tetragonal WRu [P4/mmm, tetragonal] by PW91 => average volume per atom 15.0 A^3/atom
α-WB, -1% [110] uniaxial strain by DFT (PBEsol) (remark: doubtful: the average over energy may be far from the value at the Fermi level itself, and can even change the other way) => electronic density of states near the Fermi level (within about 0.2 eV) 0.300 states/eV per atom
AlVO3 [R3c] by PET-OMat-S (machine-learned potential) (remark: without LO-TO splitting) => maximum zone-center phonon frequency (no LO-TO splitting) 675 1/cm
orthorhombic Mg₂Hg₃Te₅ [Imm2, orthorhombic], +2.25% [100]/[010] shear strain by DFT-LDA (remark: doubtful: the gap is so narrow that the bands may be inverted) => harmonic average of the effective mass of holes over crystal directions 0.083 m₀
Cu2GaScO4 [P-3m1], on the lattice of Cu2GaAlO4 by HSE06 hybrid DFT => calculated band gap 3.07 eV
TiSSe, nanosheet, biaxial in-plane strain ε = +1.2% by DFT (PBE) => average nearest-neighbor distance ⟨d_NN⟩ 2.478 Å, distance between the outermost atomic planes 2.926 Å, shortest S nearest-neighbour distance 2.420 Å, longest S bond length in the first coordination shell 2.420 Å
orthorhombic Ca₆As₂Cl₃Br₃ [Pmmm, orthorhombic] by DFT (PBEsol) => calculated band gap 1.55 eV
Co4InZn [P-6m2] by DFT-LDA => density 9.604 g cm⁻³, average nearest-neighbor distance ⟨d_NN⟩ 2.348 Å, length of lattice vector a 4.130 Å, unit-cell edge length c 4.868 Å, average of the 11 shortest interatomic distances from the Zn site 2.534 Å
rhombohedral Ti₄C₃ [R3m, rhombohedral], -2% [0001] uniaxial strain by MEAM (force field) (remark: doubtful: it relaxed to a cell whose proportions differ from the given one's by over 8%) => average volume per atom 11.9 A^3/atom
WTi2VO8 [C2/m], +0.5% biaxial strain in the (010) plane by PET-OMat-S (machine-learned potential) => average volume per atom 11.2 A^3/atom
trigonal Mo₂SSe₃ [P3m1, trigonal] by PET-OMat-S (machine-learned potential) (remark: doubtful: it includes the strain energy of another functional's geometry) => ΔH_f -0.70 eV/atom
orthorhombic WRuIrCo [Pmmm, orthorhombic], +1.5% [100] uniaxial strain by DFT (PBEsol) => longest Ir bond length in the first coordination shell 2.674 Å, average transverse strain -0.486 %